Calculated properties

We ran BEEF-vdW on a lithium substitutional on copper (Li_{Cu}) in La2Pd3CuAl4 in No. 115 (substituted fraction x = 1/4) (remark: doubtful: it includes the strain energy of another functional's geometry) and found that its substitution energy is 0.33 eV.
When a niobium substitutional on gold (Nb_{Au}) in beta-Ti3Au (substituted fraction x = 1/8) is calculated with OFR2, the density of states within about 0.4 eV of the Fermi level is 1.230 states/eV per atom.
When a molybdenum substitutional on iridium (Mo_{Ir}) in A15 Ti3Ir (substituted fraction x = 1/8) is calculated with HSE06, the density of states within about 0.4 eV of the Fermi level is 0.927 states/eV per atom.
We ran r2SCAN on the (101) surface of YGeS in P4/nmm (6.9 Å film) and found that its surface energy is 0.75 J/m².
We ran HSE06 on Ga2AlAs3 in P31m and found that its calculated band gap is 1.47 eV.
We ran r2SCAN on the (110) face of half-Heusler HfRuSb (4.4 Å thick film) and found that its density of states within about 0.2 eV of the Fermi level is 1.040 states/eV per atom.
When TiMo2Si5Ge in C2 is calculated with PET-OMat-S (machine-learned potential), the bulk modulus is 178 GPa.
When the (110) surface of InSn2Te4 in I-42d (3.7 Å film) is calculated with PBEsol, the work function is 5.12 eV.
When Hf4Zr3C2N5 in No. 107 is calculated with WC, the density of states within about 0.4 eV of the Fermi level is 0.270 states/eV per atom.
When Be2Si2AsP3 in Pm is calculated with HSE06, the volume is 17.1 Å³ per atom.
When Ca2BiSbO7 in No. 74 is calculated with TPSSh, the calculated band gap is 1.94 eV.
We ran r2SCAN on a fluorine substitutional on nitrogen (F_{N}) (next to 3 Hf, 2 Ti and 1 Zr) in Hf5ZrTi2N4 in No. 1 (substituted fraction x = 1/12) and found that its density of states within about 0.4 eV of the Fermi level is 0.442 states/eV per atom.
We ran MACE-MPA-0 (machine-learned potential) on Ti12Fe3Co in No. 12 and found that its bulk modulus is 146 GPa.
We ran r2SCAN on Al4Nb3C6 in R-3m and found that its density of states within about 0.4 eV of the Fermi level is 0.229 states/eV per atom.
When a neutral aluminum antisite on the magnesium site (Al_{Mg}) (site 2 of 7) in Mg14AlSn in No. 38 (32-atom simulation cell, with respect to the elemental phases) is calculated with HSE06 (remark: doubtful: it includes the strain energy of another functional's geometry), the formation energy is 0.03 eV.
We ran PBEsol on the (100) surface of Ag2GaBO4 in I-4 (7.3 Å film) and found that its electron affinity is 4.72 eV.
When a freestanding sheet of SnTiNb2S8 in No. 5 (2-layer stack) is calculated with r2SCAN+D3(BJ), the height between the outermost atoms is 8.679 Å and the mean spacing of the layers is 5.759 Å.
When the neutral vanadium vacancy (Vac_{V}) (site 4 of 5) in V11Ir in No. 12 (supercell of 24 atoms) is calculated with r2SCAN, the mean outward shift of the defect site's first shell of neighbours is -0.109 Å and the largest shift of a host atom is 0.120 Å.
When the (0001) face of IrCo2Al4 in No. 166 (12.9 Å thick film) is calculated with TM (remark: doubtful: it includes the strain energy of another functional's geometry), the surface energy is 2.11 J/m².
When La2Bi2O4TeSe in No. 6 is calculated with mBJ, the calculated band gap is 2.40 eV.
We ran HSE06 on an arsenic substitutional on sulfur (As_{S}) in ordered MgS0.25Te0.75 in No. 25 (substituted fraction x = 1/4) and found that its calculated widest gap near the Fermi level is 1.472 eV, its calculated gap between filled and empty levels is 1.118 eV, its net spin moment of the cell is 1 μB and its largest spin moment on one atom is 0.338 μB.
We ran r2SCAN on the neutral gallium vacancy (V_{Ga}) in BaAuGa in No. 198 (24-atom simulation cell, with respect to the elemental phases) (remark: doubtful: it includes the strain energy of another functional's geometry) and found that its formation energy is 2.06 eV.
We ran r2SCAN+D4 on a neutral Te vacancy in a sheet of InGaSTe (36-atom cell) (remark: doubtful) and found that its electron affinity is 5.12 eV.
When the (100) face of CaPdMnGe2 in No. 119 (8.3 Å thick film) is calculated with HSE06, the magnetic moment is 0.82 μB per atom.
We ran LDA on a neutral In vacancy in InAl3P4 in Cm (48-atom cell) (remark: doubtful: the moment doesn't fit the electron count, so bands are partly filled on this k-mesh) and found that its net spin moment of the cell is 1.749 μB and its largest spin moment on one atom is 0.210 μB.
We ran LDA on a neutral Li interstitial in Hf2SeTe3 in P-3m1 (36-atom cell, from the pure elements) (remark: doubtful: it includes the strain energy of another functional's geometry) and found that its formation energy is -1.56 eV.
We ran PBEsol on the neutral vanadium vacancy (Vac_{V}) (next to 8 V) in D03 V3Al (supercell of 32 atoms) (remark: doubtful: the average over energy may be far from the value at the Fermi level itself, and can even change the other way) and found that its density of states within about 0.4 eV of the Fermi level is 1.066 states/eV per atom.
When a niobium substitutional on scandium (Nb_{Sc}) in CaScSn6 in No. 123 (substituted fraction x = 1/4) is calculated with r2SCAN, the substitution energy is 2.58 eV.
When the (001) face of V2MoGe6 in No. 21 (19.7 Å thick film) is calculated with HSE06 (remark: doubtful), the work function is 4.74 eV.
When an arsenic substitutional on tellurium (As_{Te}) (site 2 of 2) in ordered Ba0.5Sr0.5Te in No. 160 (substituted fraction x = 1/14) is calculated with r2SCAN, the calculated widest gap near the Fermi level is 1.785 eV and the calculated gap between filled and empty levels is 0.000 eV.
When CuGe3As4 in No. 31 is calculated with PBEsol (remark: without LO-TO splitting), the highest zone-center phonon is 256 cm⁻¹.
When TiNb10 in No. 12 is calculated with PBEsol, the calculated band gap is 0.00 eV.